First-principles data

Ge2 Pt3 Zn3 [Pm]; r2SCAN; average DOS within approximately ±0.4 eV of the Fermi level 0.310 states/eV per atom
W2MoGeSi5 [P1], Al substituting for Ge, 1 in 4; PBEsol; average DOS within approximately ±0.4 eV of the Fermi level 0.164 states/eV per atom
Si1 Ti1 [Cmmm], biaxially strained by +0.8% in the (010) plane; PBEsol; average DOS within approximately ±0.4 eV of the Fermi level 0.596 states/eV per atom
Co3 Fe2 Ni3 Pd1 [P31m]; PBE; average DOS within approximately ±0.4 eV of the Fermi level 1.123 states/eV per atom; electron spin polarization in an energy window around E_F -61.99 %; largest atomic spin magnetic moment 2.609 μB
C1 Si3 [P1̄], substitutional B impurity at the C site (BC), 1 in every 8 substituted; PBE; average DOS within approximately ±0.4 eV of the Fermi level 0.103 states/eV per atom
Co1 Ni1 Si4 [R3̄m], substitutional Ge impurity at the Si site (GeSi) (10-fold site), 1 in every 16 substituted; PBEsol; average DOS within approximately ±0.4 eV of the Fermi level 0.200 states/eV per atom
Ir2 Si3 [P3̄m1], substitutional Ga impurity at the Si site (GaSi) (6-fold site), 1 in every 18 substituted; PBE; average DOS within approximately ±0.4 eV of the Fermi level 0.213 states/eV per atom
Zr₂CS MAX phase [P6₃/mmc], neutral H interstitial defect (Hᵢ), supercell size: 32 atoms; AM05; average DOS within approximately ±0.4 eV of the Fermi level 0.248 states/eV per atom
Mg14ZnAl [Amm2]; PBEsol; average DOS within approximately ±0.4 eV of the Fermi level 0.398 states/eV per atom
Al2 C4 Ta3 Ti3 [P3m1], neutral interstitial C (Cᵢ), supercell size: 48 atoms; r2SCAN; average DOS within approximately ±0.4 eV of the Fermi level 0.334 states/eV per atom
C4 Mo1 Ta2 W1 [Amm2], neutral missing Ta atom (VTa) (site 1 of 2), supercell size: 24 atoms; r2SCAN; average DOS within approximately ±0.4 eV of the Fermi level 0.390 states/eV per atom
WMoPt2 [Pmm2]; AM05; average DOS within approximately ±0.4 eV of the Fermi level 0.650 states/eV per atom
SnSi4CGe4 [Cm]; revTPSS; average DOS within approximately ±0.4 eV of the Fermi level 0.109 states/eV per atom
Fe4 Ge1 O8 Si1 [F4̄3m]; LDA; average DOS within approximately ±0.4 eV of the Fermi level 0.444 states/eV per atom; electron spin polarization in an energy window around E_F -82.85 %; largest atomic spin magnetic moment 3.512 μB; mixing enthalpy with respect to Fd3̄m Fe₂SiO₄ and Fd3̄m Fe₂GeO₄ -2.825 meV atom⁻¹
Cu1 Ni1 Si1 [F4̄3m], substitutional Au impurity at the Cu site (AuCu), 1 in every 8 substituted; PBEsol; average DOS within approximately ±0.4 eV of the Fermi level 0.474 states/eV per atom
C1 Hf1 N1 W1 [P31m]; LDA; average DOS within approximately ±0.4 eV of the Fermi level 0.370 states/eV per atom; mixing enthalpy with respect to P6̄m2 HfWN₂ and P6̄m2 HfWC₂ -81.17 meV atom⁻¹
B2 MgSc, substitutional Pb impurity at the Mg site (PbMg), 1 in every 16 substituted; r2SCAN+SOC; average DOS within approximately ±0.4 eV of the Fermi level 0.956 states/eV per atom
BaHfGe2Cl [Cc], Sn substituting for Ge (4-fold site), 12.5% Sn; PBE; average DOS within approximately ±0.4 eV of the Fermi level 0.413 states/eV per atom
ordered Zr₀.₅Ti₀.₅As [P6̄m2], substitutional Sn impurity at the As site (SnAs) (next to 6 Zr), 1 in every 16 substituted; WC; average DOS within approximately ±0.4 eV of the Fermi level 0.448 states/eV per atom
Ni1 Si2 [Immm], substitutional Zn impurity at the Si site (ZnSi), (110)-oriented, in-plane biaxial strain of +2%, 1 of 16 sites doped; PBEsol; average DOS within approximately ±0.4 eV of the Fermi level 0.261 states/eV per atom
C1 N1 Ti1 Zr1 [R3m], substitutional P impurity at the C site (PC), 1 in every 7 substituted; r2SCAN; average DOS within approximately ±0.4 eV of the Fermi level 0.303 states/eV per atom
Li2IrOsO6 [R-3]; PBE; average DOS within approximately ±0.4 eV of the Fermi level 0.460 states/eV per atom
Hf2 N5 Ti2 Zr1 [C2/m]; PBEsol; average DOS within approximately ±0.4 eV of the Fermi level 0.385 states/eV per atom
ordered Cu₂Sb₀.₅As₀.₅ [P4mm], substitutional Ge impurity at the As site (GeAs), 1 in every 4 substituted; PBEsol; average DOS within approximately ±0.4 eV of the Fermi level 0.297 states/eV per atom